Calculations on gaseous CoBr3 (name: cobalt tribromide) with r2SCAN-D4//ωB97X-D3(BJ) (remark: not checked against measurements) yield a vertical ionization energy of 10.08 eV, an adiabatic ionisation energy to the rearranged cation of 10.41 eV and an adiabatic electron affinity (AEA) of 3.74 eV.

With B2GP-PLYP-D3(BJ)//ωB97X-D3(BJ), we obtain for gaseous AlOBr (name: bromooxoaluminium) (remark: not checked against measurements) a vertical ionization energy of 10.13 eV, an adiabatic IP of 9.86 eV, an electron affinity at the fixed neutral geometry of 0.94 eV, an adiabatic electron affinity (AEA) of 1.69 eV and an anion vertical detachment energy of 2.49 eV.

With B2GP-PLYP-D3(BJ)//ωB97X-D3(BJ), we obtain for gaseous Ta(NtBu)(NEt2)2 (name: (tert-butylimido)bis(diethylamido)tantalum) (remark: not checked against measurements) a vertical ionization energy of 6.00 eV, an adiabatic ionisation energy to the rearranged cation of 5.37 eV, an electron affinity at the fixed neutral geometry of 0.36 eV, an adiabatic electron affinity (AEA) of 0.49 eV and an anion vertical detachment energy of 0.52 eV.

With ωB97M-V//ωB97X-D3(BJ), we obtain for gaseous SnH2(PMe3) (name: dihydrido(trimethylphosphine)tin) (remark: not checked against measurements) a vertical ionization energy of 7.38 eV, an adiabatic IP of 6.78 eV, an adiabatic electron affinity EA_ad (anion fragments into a weakly bound complex) of 0.30 eV and a VDE (fragmented anion, loosely held together) of 1.38 eV.

With ωB97M-V//ωB97X-D3(BJ), we obtain for gaseous Cu(acac)(CNMe) (name: (acetylacetonato)(methyl isocyanide)copper) (remark: not checked against measurements; the double hybrid and the other functionals disagree) a vertical ionization energy of 7.39 eV and an adiabatic IP of 6.89 eV.

With B2GP-PLYP-D3(BJ)//ωB97X-D3(BJ), we obtain for gaseous BiCl (name: bismuth monochloride) (remark: not checked against measurements) a vertical ionization energy of 8.16 eV, an adiabatic IP of 8.15 eV, an electron affinity at the fixed neutral geometry of 1.41 eV, an adiabatic electron affinity (AEA) of 1.63 eV and an anion vertical detachment energy of 1.63 eV.

Calculations on gaseous AsO (name: arsenic monoxide) with B2GP-PLYP-D3(BJ)//ωB97X-D3(BJ) (remark: not checked against measurements) yield a vertical ionization energy of 8.25 eV, an adiabatic IP of 8.26 eV, an electron affinity at the fixed neutral geometry of 1.08 eV, an adiabatic electron affinity (AEA) of 1.24 eV and an anion vertical detachment energy of 1.26 eV.

With r2SCAN-D4//ωB97X-D3(BJ), we obtain for gaseous CF3SH (name: trifluoromethanethiol) (remark: this method's mean absolute error is over its lab check's limit) a vertical ionization energy of 10.73 eV.

Calculations on gaseous ZrCl3Br (name: bromotrichlorozirconium) with PBE0-D3(BJ)//ωB97X-D3(BJ) yield a vertical ionization energy of 10.99 eV.

With B2GP-PLYP-D3(BJ)//ωB97X-D3(BJ), we obtain for gaseous GaHMe2 (name: hydridodimethylgallium) a vertical ionization energy of 9.84 eV.

Calculations on gaseous PO2H (name: hydridodioxophosphorus) with r2SCAN-D4//ωB97X-D3(BJ) (remark: not checked against measurements) yield a vertical ionization energy of 12.53 eV, an adiabatic IP of 12.17 eV, an adiabatic electron affinity (AEA) of 1.34 eV and an anion vertical detachment energy of 2.25 eV.

Calculations on gaseous Co(CO)(NO) (name: carbonyl(nitrosyl)cobalt) with ωB97M-V//ωB97X-D3(BJ) (remark: spin-contaminated; not a one-electron transition, so may not be a spectrum's first strong band) yield a vertical ionization energy of 7.53 eV.

Calculations on gaseous Co2(CO)8 (name: dicobalt octacarbonyl) with B2GP-PLYP-D3(BJ)//ωB97X-D3(BJ) (remark: the double hybrid and the other functionals disagree; spin-contaminated) yield a vertical ionization energy of 9.72 eV.

Calculations on gaseous SiHFBrI (name: bromofluoroiodosilane) with ωB97M-V//ωB97X-D3(BJ) yield a vertical ionization energy of 10.12 eV and an adiabatic IP of 9.87 eV.

Calculations on gaseous Te(OH)(OiPr) (name: hydroxo(isopropoxo)tellurium) with B2GP-PLYP-D3(BJ)//ωB97X-D3(BJ) (remark: not checked against measurements) yield a vertical ionization energy of 8.18 eV, an adiabatic IP of 7.85 eV, an adiabatic electron affinity (AEA) of 1.11 eV and an anion vertical detachment energy of 2.63 eV.

With ωB97M-V//ωB97X-D3(BJ), we obtain for gaseous Rh(hfac)(C2H4)2 (name: bis(ethylene)(hexafluoroacetylacetonato)rhodium) (remark: not checked against measurements) a vertical ionization energy of 8.10 eV, an adiabatic IP of 7.79 eV, an electron affinity at the fixed neutral geometry of 1.06 eV, an adiabatic electron affinity (AEA) of 1.52 eV and an anion vertical detachment energy of 1.88 eV.

Calculations on gaseous AlH2(NH2) (name: amidodihydridoaluminium) with ωB97M-V//ωB97X-D3(BJ) yield a vertical ionization energy of 10.13 eV.

Calculations on gaseous GeHF2 (name: difluorogermyl radical) with ωB97M-V//ωB97X-D3(BJ) (remark: not checked against measurements) yield a vertical ionization energy of 10.19 eV, an adiabatic IP of 8.96 eV, an electron affinity at the fixed neutral geometry of 1.96 eV, an adiabatic electron affinity (AEA) of 2.66 eV and an anion vertical detachment energy of 3.10 eV.

With CCSD(T)//ωB97X-D3(BJ), we obtain for gaseous ReO(NMe2) (name: (dimethylamido)oxorhenium) (remark: not checked against measurements) a vertical ionization energy of 7.35 eV, an adiabatic IP of 7.33 eV, an electron affinity at the fixed neutral geometry of 1.04 eV, an adiabatic electron affinity (AEA) of 1.33 eV and an anion vertical detachment energy of 1.51 eV.

With B2GP-PLYP-D3(BJ)//ωB97X-D3(BJ), we obtain for gaseous OsO2 (name: osmium dioxide) a vertical ionization energy of 10.05 eV.

Calculations on gaseous GaMe(SiMe3) (name: methyl(trimethylsilyl)gallium) with ωB97M-V//ωB97X-D3(BJ) (remark: not checked against measurements) yield a vertical ionization energy of 6.35 eV, an adiabatic IP of 5.41 eV, an electron affinity at the fixed neutral geometry of 0.52 eV, an adiabatic electron affinity (AEA) of 1.10 eV and an anion vertical detachment energy of 1.51 eV.

With B2GP-PLYP-D3(BJ)//ωB97X-D3(BJ), we obtain for gaseous Mo(CO)6 (name: hexacarbonylmolybdenum) a vertical ionization energy of 8.72 eV.

Calculations on gaseous HfCpCl2 (name: dichloro(cyclopentadienyl)hafnium) with B2GP-PLYP-D3(BJ)//ωB97X-D3(BJ) (remark: not checked against measurements) yield a vertical ionization energy of 6.79 eV, an adiabatic IP of 6.71 eV and an electron affinity at the fixed neutral geometry of 0.67 eV.

Calculations on gaseous MnMe(CO)3 (name: tricarbonyl(methyl)manganese) with r2SCAN-D4//ωB97X-D3(BJ) (remark: not checked against measurements; a ground state's spin is unsure) yield a vertical ionization energy of 8.58 eV and an adiabatic IP of 7.95 eV.

With ωB97M-V//ωB97X-D3(BJ), we obtain for gaseous ScH(NHMe)2 (name: hydridobis(methylamido)scandium) (remark: not checked against measurements) a vertical ionization energy of 8.57 eV, an adiabatic ionisation energy to the rearranged cation of 6.56 eV, an adiabatic electron affinity (AEA) of 0.15 eV and an anion vertical detachment energy of 0.46 eV.

With PBE0-D3(BJ)//ωB97X-D3(BJ), we obtain for gaseous Se(NMe2)2 (name: bis(dimethylamido)selenium) (remark: not checked against measurements) a vertical ionization energy of 7.77 eV and an adiabatic IP of 7.08 eV.

With r2SCAN-D4//ωB97X-D3(BJ), we obtain for gaseous Ge(O)H2 (name: dihydridooxogermanium) (remark: this method's mean absolute error is over its lab check's limit) a vertical ionization energy of 10.00 eV.

Calculations on gaseous Al(OEt)2 (name: diethoxoaluminium) with PBE0-D3(BJ)//ωB97X-D3(BJ) (remark: not checked against measurements) yield a vertical ionization energy of 8.00 eV, an adiabatic ionisation energy to the rearranged cation of 6.69 eV, an electron affinity at the fixed neutral geometry of 0.98 eV, an adiabatic electron affinity (AEA) of 1.43 eV and an anion vertical detachment energy of 1.83 eV.

Calculations on gaseous RhOCl (name: chlorooxorhodium) with PBE0-D3(BJ)//ωB97X-D3(BJ) (remark: not checked against measurements) yield a vertical ionization energy of 10.02 eV, an electron affinity at the fixed neutral geometry of 2.36 eV, an adiabatic electron affinity (AEA) of 2.91 eV and an anion vertical detachment energy of 3.17 eV.

Calculations on gaseous Ir(chd) (name: (1,3-cyclohexadiene)iridium) with B2GP-PLYP-D3(BJ)//ωB97X-D3(BJ) (remark: not checked against measurements) yield a vertical ionization energy of 6.15 eV, an adiabatic IP of 5.98 eV, an electron affinity at the fixed neutral geometry of 0.48 eV, an adiabatic electron affinity (AEA) of 0.65 eV and an anion vertical detachment energy of 0.72 eV.

Calculations on gaseous Hf(OtBu)2 (name: bis(tert-butoxo)hafnium) with r2SCAN-D4//ωB97X-D3(BJ) (remark: not checked against measurements) yield a vertical ionization energy of 5.97 eV, an adiabatic IP of 5.48 eV, an adiabatic electron affinity (AEA) of 0.48 eV and an anion vertical detachment energy of 0.84 eV.

Calculations on gaseous Ge(SiH3)3 (name: tris(silyl)germanium) with B2GP-PLYP-D3(BJ)//ωB97X-D3(BJ) (remark: not checked against measurements) yield a vertical ionization energy of 7.61 eV, an adiabatic IP of 7.03 eV, an electron affinity at the fixed neutral geometry of 1.57 eV, an adiabatic electron affinity (AEA) of 2.45 eV and an anion vertical detachment energy of 3.38 eV.